{"formula": "cyclo[C(CH₂CH₃)CH₂CH₂CH₂CH]_ads → cyclo[C(CH₂CH₃)CH₂CH₂CHCH]_ads + H_ads at the iridium (100) surface", "xc": "optB88-vdW//rev-vdW-DF2", "remark": "not checked against measurements", "energy of reaction with all species adsorbed separately [eV]": -0.42}